We ran transition-state theory on r²SCAN+rVV10 on the etch step (*O)2SiF2 + CH2F2(g) → (*O)SiF3 + *OCH2F (CH2F2 breaking the Si-O back bond) on α-quartz SiO2(0001) surface with 9.7 geminal OH groups per nm² (1.44 nm² cell) (remark: this method missed its lab check on barriers; a lower path may exist) and found that its log10 of the rate of crossing the barrier in s⁻¹ (from the gas at 1 Torr, per free site, 25 °C) is -43.8, its log10 of the rate of crossing the barrier in s⁻¹ (from the gas at 1 Torr, per free site, 250 °C) is -24.7, its log10 of the rate of crossing the barrier in s⁻¹ (from the gas at 1 Torr, per free site, 600 °C) is -14.3, its log10 of the rate constant of crossing the barrier in s⁻¹ (from the adsorbed state, 25 °C) is -39.3, its log10 of the rate constant of crossing the barrier in s⁻¹ (from the adsorbed state, 250 °C) is -17.9 and its log10 of the rate constant of crossing the barrier in s⁻¹ (from the adsorbed state, 600 °C) is -6.4.
We ran transition-state theory on HSE06-D3(BJ)//r²SCAN+rVV10 with a CCSD(T) cluster correction on the etch step (*Si)2(*SiCl)Si• + BCl3(g) → (*Si)2(*SiCl)SiCl + BCl2(g) (the dangling bond taking Cl from BCl3) on (2×1)-reconstructed Si(100) carrying one Cl on every dimer atom (1.18 nm² cell) (remark: this method missed its lab check on barriers; semilocal DFT tends to lower or remove radicals' barriers; the products lie above the transition state) and found that its log10 of the rate of crossing the barrier in s⁻¹ (from the gas at 1 Torr, per free site, 25 °C) is -13.7, its log10 of the rate of crossing the barrier in s⁻¹ (from the gas at 1 Torr, per free site, 250 °C) is -6.8, its log10 of the rate of crossing the barrier in s⁻¹ (from the gas at 1 Torr, per free site, 600 °C) is -2.9, its log10 of the rate constant of crossing the barrier in s⁻¹ (from the adsorbed state, 25 °C) is -7.9, its log10 of the rate constant of crossing the barrier in s⁻¹ (from the adsorbed state, 250 °C) is 0.9 and its log10 of the rate constant of crossing the barrier in s⁻¹ (from the adsorbed state, 600 °C) is 5.7.